DFT results

r2SCAN+rVV10 predicts that C12H10N2PtS2 in C2/c has a mean Bader charge (N) of -1.26 e, a mean Bader charge (H) of 0.08 e, a mean Bader charge (Pt) of 0.51 e, a mean Bader charge (C) of 0.13 e and a mean Bader charge (S) of -0.18 e.
r²SCAN predicts that Li4Y3BiS8 in R-3m has a mean Bader charge (Li) of 0.91 e, a mean Bader charge (Y) of 2.02 e, a mean Bader charge (Bi) of 1.39 e and a mean Bader charge (S) of -1.39 e.
r²SCAN gives Y3CoSn2 in Pnma a mean Bader charge (Y) of 1.53 e, a mean Bader charge (Co) of -1.00 e and a mean Bader charge (Sn) of -1.80 e.
r²SCAN gives SrMnNb2N4 in Cmcm a mean Bader charge (Sr) of 1.45 e, a mean Bader charge (Mn) of 1.12 e, a mean Bader charge (Nb) of 2.05 e and a mean Bader charge (N) of -1.67 e.
r²SCAN gives MnCu5Ga2 in P4/mmm a mean Bader charge (Mn) of 0.65 e, a mean Bader charge (Cu) of -0.18 e and a mean Bader charge (Ga) of 0.12 e.
r²SCAN predicts that alpha-tin in Fd-3m has a mean Bader charge (Sn) of 0.00 e.
r2SCAN+rVV10 gives Bi2TeSe2 in Immm a mean Bader charge (Bi) of 1.07 e, a mean Bader charge (Te) of -0.64 e and a mean Bader charge (Se) of -0.75 e.
r²SCAN predicts that ThS (thorium monosulfide) in Fm-3m has a mean Bader charge (Th) of 1.74 e and a mean Bader charge (S) of -1.74 e.
r²SCAN gives CaV2O6 (calcium metavanadate) in C2/m a mean Bader charge (Ca) of 1.66 e, a mean Bader charge (V) of 2.33 e and a mean Bader charge (O) of -1.05 e.
r2SCAN+rVV10 predicts that K2US3 in C2/m has a mean Bader charge (K) of 0.80 e, a mean Bader charge (U) of 2.11 e and a mean Bader charge (S) of -1.24 e.
r²SCAN gives NiCu8Au2 in C2/m a mean Bader charge (Ni) of -0.08 e, a mean Bader charge (Cu) of 0.13 e and a mean Bader charge (Au) of -0.47 e.
r²SCAN gives BaCaAgF7 in P2_1/c a mean Bader charge (Ag) of 1.56 e, a mean Bader charge (Ba) of 1.76 e, a mean Bader charge (Ca) of 1.69 e and a mean Bader charge (F) of -0.72 e.
r²SCAN gives CoNi14As in Amm2 a mean Bader charge (Co) of 0.20 e, a mean Bader charge (Ni) of 0.00 e and a mean Bader charge (As) of -0.20 e.
r²SCAN gives Pd14AgSb in P4/mmm a mean Bader charge (Pd) of -0.06 e, a mean Bader charge (Ag) of 0.15 e and a mean Bader charge (Sb) of 0.74 e.
r²SCAN gives Y5Ga2Al in I4/mcm a mean Bader charge (Y) of 1.37 e, a mean Bader charge (Ga) of -2.07 e and a mean Bader charge (Al) of -2.66 e.
r²SCAN predicts that Ta2CoRh5 in Pbam has a mean Bader charge (Ta) of 1.54 e, a mean Bader charge (Co) of 0.05 e and a mean Bader charge (Rh) of -0.63 e.
r²SCAN gives La6Ag5Ga in Immm a mean Bader charge (La) of 1.31 e, a mean Bader charge (Ag) of -1.28 e and a mean Bader charge (Ga) of -1.44 e.
r²SCAN gives Cu2GeS3 (copper germanium sulfide) in Imm2 a mean Bader charge (Cu) of 0.55 e, a mean Bader charge (Ge) of 1.29 e and a mean Bader charge (S) of -0.80 e.
r²SCAN predicts that BaNiIrGa in R3m has a mean Bader charge (Ba) of 1.25 e, a mean Bader charge (Ni) of -0.19 e, a mean Bader charge (Ir) of -1.23 e and a mean Bader charge (Ga) of 0.17 e.
r²SCAN predicts that LaAl in Cmcm has a mean Bader charge (La) of 0.97 e and a mean Bader charge (Al) of -0.97 e.
r²SCAN predicts that Sc6CoCu in I4/mmm has a mean Bader charge (Sc) of 0.73 e, a mean Bader charge (Co) of -2.20 e and a mean Bader charge (Cu) of -1.97 e.
r²SCAN gives Cd(NO3)(OH) in P21/c a mean Bader charge (Cd) of 1.40 e, a mean Bader charge (N) of 0.89 e, a mean Bader charge (H) of 0.61 e and a mean Bader charge (O) of -0.73 e.
r²SCAN gives Mn4ZnSiC2 in P-6m2 a mean Bader charge (Mn) of 0.82 e, a mean Bader charge (Zn) of -0.24 e, a mean Bader charge (Si) of -0.37 e and a mean Bader charge (C) of -1.34 e.
r²SCAN predicts that Pd3CuGe2 in Ibam has a mean Bader charge (Pd) of -0.24 e, a mean Bader charge (Cu) of 0.14 e and a mean Bader charge (Ge) of 0.30 e.